Computed values

CSi5 [C222], +1.5% biaxial strain in the (010) plane by Tersoff (force field) → E(ε) − E(0) 4.574 meV/atom, average in-plane stress (tensile positive) 3.022 GPa
cubic GaN, +1.6% uniaxial strain along [110], other dimensions held by GFN1-xTB (tight binding) → E(ε) − E(0) 1.817 meV/atom, longitudinal stress in uniaxial tension (+) or compression (−) 2.747 GPa
Al1 B2 Ga2 P5 [R3m, No. 160], +1% uniaxial strain along [0001] by PET-OMAD-S (machine-learned potential) → E(ε) − E(0) 1.122 meV/atom, longitudinal stress in uniaxial tension (+) or compression (−) 2.130 GPa
VCo₃ intermetallic [P6₃/mmc, No. 194], -1% biaxial strain in the (10-10) plane by MEAM (force field) → E(ε) − E(0) 2.050 meV/atom, average in-plane stress (tensile positive) -2.975 GPa
ZrSnSSe3, sheet, +1% uniaxial strain in its plane, at right angles to a shortest lattice vector by DFT-LDA → E(ε) − E(0) 0.613 meV/atom, uniaxial membrane stress (negative in compression) 0.528 N/m
Ti6CoPt [I4/mmm], -2% biaxial strain in the (001) plane by MACE-MPA-0 (machine-learned potential) → E(ε) − E(0) 4.633 meV/atom, average in-plane stress (tensile positive) -2.375 GPa
Ca3GeO [Imma], +2% uniaxial strain along [100], other dimensions held by r2SCAN meta-GGA → E(ε) − E(0) 3.407 meV/atom, longitudinal stress in uniaxial tension (+) or compression (−) 2.565 GPa
NbS₃-I, +1.5% shear strain between [100] and [010] by GFN1-xTB (tight binding) (remark: doubtful) → E(ε) − E(0) 0.318 meV/atom, shear stress τ 0.416 GPa
As1 O6 Sb1 Sr1 [P312, No. 149], +3% shear strain between [1-100] and [0001] by SevenNet-l3i5 (machine-learned potential) → E(ε) − E(0) 1.483 meV/atom, shear stress τ 1.128 GPa
FeCu12In3 [P4/mmm], +3% uniaxial strain along [100] by r2SCAN meta-GGA (remark: doubtful) → E(ε) − E(0) 1.373 meV/atom
scheelite HfGeO₄, +2.25% shear strain between [110] and [001] by r2SCAN meta-GGA → E(ε) − E(0) 1.385 meV/atom, shear stress τ 1.888 GPa
UAuCu₄ intermetallic [F4̄3m, No. 216], +2.4% uniaxial strain along [001] by MACE-MPA-0 (machine-learned potential) (remark: not the ground state) → E(ε) − E(0) 2.941 meV/atom, longitudinal stress in uniaxial tension (+) or compression (−) 2.496 GPa